Within r²SCAN, LaAuSn (P63/mmc) is found to have an ε2 at 3 eV excluding the intraband (Drude) term of 9.8 and an ε2 at 5 eV excluding the intraband (Drude) term of 8.9.
Within r²SCAN, Hf₆Rh₇Al₁₆ (Fm-3m, No. 225) is found to have an ε2 at 0.5 eV excluding the intraband (Drude) term of 80, an ε2 at 0.75 eV excluding the intraband (Drude) term of 44, an ε2 at 1 eV excluding the intraband (Drude) term of 29, an ε2 at 1.25 eV excluding the intraband (Drude) term of 18, an ε2 at 1.5 eV excluding the intraband (Drude) term of 18 and an ε2 at 2 eV excluding the intraband (Drude) term of 15.
SrPdPtBi₂ (P2₁/m, No. 11) was studied in r2SCAN+rVV10, where its ε2 at 0.5 eV excluding the intraband (Drude) term equals 83, its ε2 at 0.75 eV excluding the intraband (Drude) term equals 51, its ε2 at 1 eV excluding the intraband (Drude) term equals 30, its ε2 at 1.25 eV excluding the intraband (Drude) term equals 20, its ε2 at 1.5 eV excluding the intraband (Drude) term equals 15 and its ε2 at 2 eV excluding the intraband (Drude) term equals 11.
Zr₃RhIr₂Zn₃ (P-62m, No. 189) was studied in r²SCAN, where its ε2 at 0.5 eV excluding the intraband (Drude) term equals 99, its ε2 at 0.75 eV excluding the intraband (Drude) term equals 40, its ε2 at 1 eV excluding the intraband (Drude) term equals 38, its ε2 at 1.25 eV excluding the intraband (Drude) term equals 25, its ε2 at 1.5 eV excluding the intraband (Drude) term equals 20 and its ε2 at 2 eV excluding the intraband (Drude) term equals 16.
Sc₂Nb₃Si₄ (P2₁/c, No. 14) was studied in r²SCAN, where its ε2 at 3 eV excluding the intraband (Drude) term equals 14 and its ε2 at 5 eV excluding the intraband (Drude) term equals 9.5.
NdAuIn (P-62m) was studied in r²SCAN, where its ε2 at 3 eV excluding the intraband (Drude) term equals 18 and its ε2 at 5 eV excluding the intraband (Drude) term equals 6.5.
Within r²SCAN, NiAl₃ (Pnma, No. 62) is found to have an ε2 at 0.5 eV excluding the intraband (Drude) term of 61, an ε2 at 0.75 eV excluding the intraband (Drude) term of 36, an ε2 at 1 eV excluding the intraband (Drude) term of 33, an ε2 at 1.25 eV excluding the intraband (Drude) term of 42, an ε2 at 1.5 eV excluding the intraband (Drude) term of 42 and an ε2 at 2 eV excluding the intraband (Drude) term of 26.
Within r²SCAN, Ti8N5 (P-4m2) is found to have an ε2 at 3 eV excluding the intraband (Drude) term of 12 and an ε2 at 5 eV excluding the intraband (Drude) term of 8.3.
ZrTi2Ni4P4 (Pm) was studied in r²SCAN, where its ε2 at 0.5 eV excluding the intraband (Drude) term equals 30, its ε2 at 0.75 eV excluding the intraband (Drude) term equals 37, its ε2 at 1 eV excluding the intraband (Drude) term equals 37, its ε2 at 1.25 eV excluding the intraband (Drude) term equals 28, its ε2 at 1.5 eV excluding the intraband (Drude) term equals 28 and its ε2 at 2 eV excluding the intraband (Drude) term equals 21.
Within r²SCAN, PaPd₆In (P4/mmm, No. 123) is found to have an ε2 at 0.5 eV excluding the intraband (Drude) term of 22, an ε2 at 0.75 eV excluding the intraband (Drude) term of 30, an ε2 at 1 eV excluding the intraband (Drude) term of 24, an ε2 at 1.25 eV excluding the intraband (Drude) term of 26, an ε2 at 1.5 eV excluding the intraband (Drude) term of 34 and an ε2 at 2 eV excluding the intraband (Drude) term of 32.
Ni3In2S2 (R-3m) was studied in r²SCAN, where its ε2 at 3 eV excluding the intraband (Drude) term equals 9.1 and its ε2 at 5 eV excluding the intraband (Drude) term equals 5.9.
Within r²SCAN, CaCoGe₃ (I4mm, No. 107) is found to have an ε2 at 3 eV excluding the intraband (Drude) term of 13 and an ε2 at 5 eV excluding the intraband (Drude) term of 8.9.
La₆Zn₅In (Cmmm, No. 65) was studied in r²SCAN, where its ε2 at 0.5 eV excluding the intraband (Drude) term equals 40, its ε2 at 0.75 eV excluding the intraband (Drude) term equals 26, its ε2 at 1 eV excluding the intraband (Drude) term equals 33, its ε2 at 1.25 eV excluding the intraband (Drude) term equals 37, its ε2 at 1.5 eV excluding the intraband (Drude) term equals 29 and its ε2 at 2 eV excluding the intraband (Drude) term equals 21.
TaW2MnB4 (Pmm2) was studied in r²SCAN, where its ε2 at 3 eV excluding the intraband (Drude) term equals 15 and its ε2 at 5 eV excluding the intraband (Drude) term equals 13.
Within r²SCAN, Ba₂PtZn₂ (C2/m, No. 12) is found to have an ε2 at 3 eV excluding the intraband (Drude) term of 6.2 and an ε2 at 5 eV excluding the intraband (Drude) term of 3.1.
Nb₃Mo₂Ru (Cmmm, No. 65) was studied in r²SCAN, where its ε2 at 0.5 eV excluding the intraband (Drude) term equals 69, its ε2 at 0.75 eV excluding the intraband (Drude) term equals 39, its ε2 at 1 eV excluding the intraband (Drude) term equals 35, its ε2 at 1.25 eV excluding the intraband (Drude) term equals 43, its ε2 at 1.5 eV excluding the intraband (Drude) term equals 54 and its ε2 at 2 eV excluding the intraband (Drude) term equals 33.
Zr₄Ni₃As₈ (P-4m2, No. 115) was studied in r²SCAN, where its ε2 at 3 eV excluding the intraband (Drude) term equals 15 and its ε2 at 5 eV excluding the intraband (Drude) term equals 9.6.
YAu₂In₂ (Pmmn, No. 59) was studied in r²SCAN, where its ε2 at 0.5 eV excluding the intraband (Drude) term equals 47, its ε2 at 0.75 eV excluding the intraband (Drude) term equals 36, its ε2 at 1 eV excluding the intraband (Drude) term equals 32, its ε2 at 1.25 eV excluding the intraband (Drude) term equals 35, its ε2 at 1.5 eV excluding the intraband (Drude) term equals 31 and its ε2 at 2 eV excluding the intraband (Drude) term equals 29.
Within r²SCAN, quaternary Heusler TaFeCoAl is found to have an ε2 at 3 eV excluding the intraband (Drude) term of 21 and an ε2 at 5 eV excluding the intraband (Drude) term of 10.
SrLaAgAu (Amm2, No. 38) was studied in r²SCAN, where its ε2 at 3 eV excluding the intraband (Drude) term equals 6.3 and its ε2 at 5 eV excluding the intraband (Drude) term equals 5.3.
Ca₂Pt₂Zn₁₅ (R-3m, No. 166) was studied in r²SCAN, where its ε2 at 3 eV excluding the intraband (Drude) term equals 11 and its ε2 at 5 eV excluding the intraband (Drude) term equals 5.4.
Ir₃B₂ (Fdd2, No. 43) was studied in r²SCAN, where its ε2 at 3 eV excluding the intraband (Drude) term equals 14 and its ε2 at 5 eV excluding the intraband (Drude) term equals 12.
Within r²SCAN, Ca2Ni3IrSi4 (P-4m2) is found to have an ε2 at 0.5 eV excluding the intraband (Drude) term of 60, an ε2 at 0.75 eV excluding the intraband (Drude) term of 50, an ε2 at 1 eV excluding the intraband (Drude) term of 47, an ε2 at 1.25 eV excluding the intraband (Drude) term of 28, an ε2 at 1.5 eV excluding the intraband (Drude) term of 18 and an ε2 at 2 eV excluding the intraband (Drude) term of 15.
Within r²SCAN, ScPd14Au (P4/mmm) is found to have an ε2 at 3 eV excluding the intraband (Drude) term of 12 and an ε2 at 5 eV excluding the intraband (Drude) term of 5.8.